Calculated properties

According to PBE0-D3(BJ)//ωB97X-D3(BJ), the gas-phase dissociative ionization e⁻ + FeCp(NH2) → Fe(NH2)⁺ + Cp + 2 e⁻ (remark: not checked against measurements) has a 0 K thermochemical threshold energy of 10.72 eV.

At the ωB97M-V//ωB97X-D3(BJ) level, the OH⁻ + Os(OH) fragmentation channel in DEA to gaseous Os(OH)2 (remark: not checked against measurements; a ground state's spin is unsure) shows a 0 K thermochemical threshold energy of 2.64 eV.

At the PBE0-D3(BJ)//ωB97X-D3(BJ) level, the MoCl + S⁺ + 2e⁻ channel in the electron ionization of gas-phase MoSCl (remark: not checked against measurements) shows a 0 K thermochemical threshold energy of 14.70 eV.

According to CCSD(T)//ωB97X-D3(BJ), the gas-phase dissociative electron attachment e⁻ + MgCl(OMe) → Mg(OMe)⁻ + Cl (remark: not checked against measurements) has a 0 K thermochemical threshold energy of 3.58 eV.

According to r2SCAN-D4//ωB97X-D3(BJ), the gas-phase dissociative electron attachment e⁻ + PMe2(OtBu) → PMe(OtBu)⁻ + CH3 (remark: not checked against measurements) has a 0 K thermochemical threshold energy of 2.36 eV.

According to CCSD(T)//ωB97X-D3(BJ), the gas-phase dissociative electron attachment e⁻ + Si(tBu)F2 → SiF2 + tBu⁻ (remark: not checked against measurements) has a 0 K thermochemical threshold energy of 1.43 eV.

According to B2GP-PLYP-D3(BJ)//ωB97X-D3(BJ), the gas-phase dissociative electron attachment e⁻ + Ru(allyl) → Ru⁻ + allyl (remark: not checked against measurements; an atom's spin-orbit lowering may be too small) has a 0 K thermochemical threshold energy of 2.01 eV.

According to PBE0-D3(BJ)//ωB97X-D3(BJ), the BCl(NH3) + Cl⁺ + 2e⁻ channel in the electron ionization of gas-phase BCl2(NH3) (remark: not checked against measurements) has a 0 K thermochemical threshold energy of 17.54 eV.

According to B2GP-PLYP-D3(BJ)//ωB97X-D3(BJ), the gas-phase ion-pair formation e⁻ + InMe2Cl → InMeCl⁺ + CH3⁻ + e⁻ (remark: not checked against measurements) has a 0 K thermochemical threshold energy of 9.56 eV.

At the CCSD(T)//ωB97X-D3(BJ) level, the NH2⁻ + Al(NH2) fragmentation channel in DEA to gaseous Al(NH2)2 (remark: not checked against measurements) shows a 0 K thermochemical threshold energy of 1.90 eV.

According to B2GP-PLYP-D3(BJ)//ωB97X-D3(BJ), dissociative electron capture by gaseous CF3CHF to give C2HF3⁻ and atomic fluorine (parent molecule: 1,2,2,2-tetrafluoroethyl radical) (remark: not checked against measurements) has a 0 K thermochemical threshold energy of 3.49 eV.

At the B2GP-PLYP-D3(BJ)//ωB97X-D3(BJ) level, the gas-phase dissociative electron attachment e⁻ + RuCpCl(CO)2 → RuCp(CO)2 + Cl⁻ (remark: not checked against measurements) shows a 0 K thermochemical threshold energy of -0.17 eV.

At the B2GP-PLYP-D3(BJ)//ωB97X-D3(BJ) level, the C2H3 + F⁺ + 2e⁻ channel in the electron ionization of gas-phase C2H3F (parent molecule: fluoroethylene) (remark: this method's mean absolute error is over its lab check's limit) shows a 0 K thermochemical threshold energy of 22.62 eV.

According to CCSD(T)//ωB97X-D3(BJ), the gas-phase dissociative ionization e⁻ + CClBr3 → CBr3⁺ + Cl + 2 e⁻ has a 0 K thermochemical threshold energy of 10.72 eV.

According to PBE0-D3(BJ)//ωB97X-D3(BJ), the gas-phase dissociative ionization e⁻ + BEt3 → BEt2⁺ + C2H5 + 2 e⁻ (remark: not checked against measurements) has a 0 K thermochemical threshold energy of 10.01 eV.

According to B2GP-PLYP-D3(BJ)//ωB97X-D3(BJ), the gas-phase dissociative electron attachment e⁻ + BMe2(OtBu) → BMe(OtBu)⁻ + CH3 (remark: not checked against measurements) has a 0 K thermochemical threshold energy of 4.14 eV.